[r2SCAN meta-GGA] tetragonal MgSc2RuC in No. 123, neutral Mg vacancy (V(Mg)), 30 atoms per supercell, pure elements as reference: defect formation enthalpy ΔHf = 1.31 eV
[r2SCAN+D3(BJ)] trigonal Zn3In2Se6 in No. 156, neutral Cu interstitial (Cu(i)), periodic cell with 33 atoms: displacement d_max of the most displaced host atom = 0.181 Å
[SOGGA] hexagonal YPtSn in No. 189, (10-10)-oriented surface, film 19.3 angstroms in thickness (remark: doubtful: it includes the strain energy of another functional's geometry): surface formation energy = 1.53 J/m2
[mBEEF] tetragonal MgC2 in No. 136, Mg-site Au (Au(Mg)), sublattice concentration 1/16 (remark: doubtful): theoretical largest Eg near the Fermi energy = 1.206 eV